Within PBEsol, tetragonal Ti2MoN3 in I4/mmm is found to have a cell length a of 2.993 angstrom, a c-axis length of 12.70 angstrom, a density of 6.825 g/cm^3 and a mean nearest-neighbour distance of 2.099 angstrom.
Within PBE, rhombohedral TiCu in R-3m is found to have a cell length a of 2.712 angstrom, a c-axis length of 13.71 angstrom, a density of 6.352 g/cm^3 and a mean nearest-neighbour distance of 2.712 angstrom. Experiment gives TiCu (amorphous) a density of 6.25 g/cm³.
tetragonal BaAl2TiO6 in P4/mmm was studied in PBE, where its cell length a equals 3.759 angstrom, its c-axis length equals 7.466 angstrom, its density equals 5.275 g/cm^3 and its mean nearest-neighbour distance equals 1.999 angstrom.
monoclinic MnFe4Pt2Ni3 in Pm (+1% [010] uniaxial strain) was studied in PBE, where its cell length a equals 6.347 angstrom, its unit-cell edge length b equals 2.693 angstrom, its c-axis length equals 7.679 angstrom, its density equals 11.04 g/cm^3, its mean nearest-neighbour distance equals 2.525 angstrom and its shortest bond length from Ni to its first coordination sphere equals 2.520 angstrom.
Within r2SCAN, monoclinic Hf2NbTi3C6 in C2/m (-3.6% (001) biaxial strain) is found to have a cell length a of 15.82 angstrom, a unit-cell edge length b of 3.047 angstrom, a c-axis length of 5.527 angstrom, a density of 8.751 g/cm^3, a mean nearest-neighbour distance of 2.140 angstrom and a shortest bond length from Ti to its first coordination sphere of 2.114 angstrom.
AlBN2 in Cm was studied in rev-vdW-DF2, where its cell length a equals 13.55 angstrom, its unit-cell edge length b equals 2.705 angstrom, its c-axis length equals 7.884 angstrom, its density equals 2.693 g/cm^3, its mean nearest-neighbour distance equals 1.574 angstrom and its lattice parameter β (conventional cell) equals 122.6 °.
monoclinic ordered In0.75Ga0.25P0.5As0.5 in Cm (+4.5% (001) biaxial strain) was studied in PBEsol, where its cell length a equals 14.40 angstrom, its unit-cell edge length b equals 4.340 angstrom, its c-axis length equals 6.969 angstrom, its density equals 4.892 g/cm^3, its mean nearest-neighbour distance equals 2.517 angstrom and its shortest bond length from P to its first coordination sphere equals 2.394 angstrom.
Within PBE, cubic SrZrFe4 in F-43m (ferromagnetic) is found to have a cell length a of 7.287 angstrom, a density of 6.906 g/cm^3 and a mean nearest-neighbour distance of 2.714 angstrom.
Within PBEsol, Au2In3Sn in R3m (+1.5% uniaxial strain along [1-100]) is found to have a cell length a of 4.687 angstrom, a c-axis length of 22.70 angstrom, a density of 9.987 g/cm^3, a mean nearest-neighbour distance of 2.830 angstrom, a shortest bond length from In to its first coordination sphere of 2.812 angstrom and a maximum first-shell bond length around indium of 2.882 angstrom.
tetragonal ordered PbHf0.5Zr0.5O3 in I4mm was studied in r2SCAN, where its cell length a equals 5.835 angstrom, its c-axis length equals 8.451 angstrom, its density equals 9.005 g/cm^3, its mean nearest-neighbour distance equals 2.134 angstrom, its shortest bond length from Hf to its first coordination sphere equals 1.974 angstrom and its maximum first-shell bond length around hafnium equals 2.228 angstrom.
rhombohedral Zn3InAlO6 in R3m (+2% (0001) biaxial strain) was studied in PBE, where its cell length a equals 3.361 angstrom, its c-axis length equals 41.20 angstrom, its density equals 5.364 g/cm^3, its mean nearest-neighbour distance equals 1.977 angstrom, its shortest bond length from O to its first coordination sphere equals 1.875 angstrom and its maximum first-shell bond length around oxygen equals 2.226 angstrom.
Within PBEsol, orthorhombic SrCaPI in Pmm2 (pressurized to 4.5 GPa) is found to have a cell length a of 4.381 angstrom, a unit-cell edge length b of 4.412 angstrom, a c-axis length of 7.367 angstrom, a density of 3.331 g/cm^3, a mean nearest-neighbour distance of 2.735 angstrom and a shortest bond length from I to its first coordination sphere of 3.037 angstrom.
Within PBE, MnSiCO in Cm (-1.5% biaxial strain in the (001) plane) is found to have a cell length a of 5.266 angstrom, a unit-cell edge length b of 3.097 angstrom, a c-axis length of 5.419 angstrom, a density of 4.173 g/cm^3, a mean nearest-neighbour distance of 1.850 angstrom and a shortest bond length from O to its first coordination sphere of 1.765 angstrom.
SnGeN2 in Ima2 (-0.75% biaxial strain in the (001) plane) was studied in r2SCAN, where its cell length a equals 5.621 angstrom, its unit-cell edge length b equals 7.678 angstrom, its c-axis length equals 5.109 angstrom, its density equals 6.609 g/cm^3, its mean nearest-neighbour distance equals 1.951 angstrom and its shortest bond length from Ge to its first coordination sphere equals 1.829 angstrom.
Within PBE, orthorhombic K5RbS6 in Amm2 (-3% (100) biaxial strain) is found to have a cell length a of 6.163 angstrom, a unit-cell edge length b of 14.53 angstrom, a c-axis length of 8.350 angstrom, a density of 2.102 g/cm^3, a mean nearest-neighbour distance of 2.660 angstrom and a shortest bond length from K to its first coordination sphere of 3.108 angstrom.
monoclinic MnGeS2 in C2/m (-1.5% (001) biaxial strain) was studied in PBE, where its cell length a equals 6.377 angstrom, its unit-cell edge length b equals 3.679 angstrom, its c-axis length equals 6.598 angstrom, its density equals 4.350 g/cm^3, its mean nearest-neighbour distance equals 2.601 angstrom and its shortest bond length from Ge to its first coordination sphere equals 2.701 angstrom.